DFT results

Within r2SCAN-D4//ωB97X-D3(BJ), the gas-phase dissociation AlMe2(StBu) → AlMe2 + StBu (remark: not checked against measurements) is found to have a bond strength (BDE, 0 K) of 3.82 eV.

initially clean Ir(111) after adsorption of 3.9 Br atoms per nm² (periodic surface cell, 0.76 nm² in area) was studied in r2SCAN+rVV10, where its number of broken back bonds per cell equals 0.0.

the gas-phase reaction AlEt3(NH2Me) → AlEt3 + MeNH2 was studied in a collision-limit estimate on r2SCAN-D4//PBE0-D3(BJ) (remark: not checked against measurements), where its upper-limit estimate of log10(k∞ / s⁻¹) at T = 200 °C equals 5.9, its upper-limit estimate of log10(k∞ / s⁻¹) at T = 300 °C equals 8.1 and its upper-limit estimate of log10(k∞ / s⁻¹) at T = 400 °C equals 9.6.

Within HSE06 + one-dimensional multiphonon theory, a Ta-for-Ga substitution in wurtzite GaN (M_tot = 0 μ_B at q = +2, M_tot = 1 μ_B at q = +1) (remark: other routes probably dominate; such values missed their lab check badly, and real capture can be far faster) is found to have an electron capture cross section by direct multiphonon emission at 300 K for the defect in charge state +2 of 2.5e-15 cm², an electron capture cross section by direct multiphonon emission at 150 K for the defect in charge state +2 of 3e-15 cm², an electron capture cross section by direct multiphonon emission at 450 K for the defect in charge state +2 of 2.2e-15 cm², a nonradiative electron capture coefficient at 300 K, direct multiphonon emission, for a center initially in charge state +2 of 6.4e-08 cm³/s and an activation energy of the electron capture cross-section near 300 K, charge state +2 of -0.01 eV.

Within r2SCAN+rVV10, the reaction Si-H* + PCl3 → Si-Cl* + PHCl2 on H-terminated Si(110) (one H per top-layer Si atom) (1.25 nm² of surface per supercell) (remark: this method missed its lab check on barriers) is found to have an energy barrier with respect to the adsorbed state of 1.91 eV and an ETS relative to the separated reactants of 1.61 eV.

Within RPBE//rev-vdW-DF2, Ru(CO)4 adsorbed on Ru(0001) precovered with 7.9 O per nm² (1.02 nm² cell) (remark: the same calculation in rev-vdW-DF2 missed its lab check on clean surfaces; an adsorbed state may be short-lived; it may split as it lands) is found to have an adsorption energy penalty vs. the clean surface (positive = weaker binding) of 1.23 eV.

Within r2SCAN molecular dynamics, the recoil ejection of O from the surface of fluorinated monoclinic HfO2(001), with 7.6 bridging F per nm² (O sitting 1.71 Å below the top atom, 3-fold coordinated to substrate Hf, one run after a 12.16 eV kick straight out along the normal, lateral cell area 1.06 nm², 0 K) is found to have a height of the O atom above its initial position at 4.51 fs of 0.54 Å, a height of the O atom above its initial position at 9.29 fs of 1.07 Å, a height of the O atom above its initial position at 13.69 fs of 1.52 Å, a height of the O atom above its initial position at 19.94 fs of 2.05 Å, a height of the O atom above its initial position at 27.4 fs of 2.58 Å and a height of the O atom above its initial position at 34.73 fs of 3.02 Å.

Within detailed balance with unit sticking on r2SCAN+rVV10//rev-vdW-DF2, W(110) with adsorbed SiH3CH3 (remark: the same calculation in rev-vdW-DF2 missed its lab check on binding energies) is found to have a log10 k_des(200 °C) in s⁻¹ of -18.8, a log10 k_des(300 °C) in s⁻¹ of -12.6 and a log10 k_des(400 °C) in s⁻¹ of -8.3.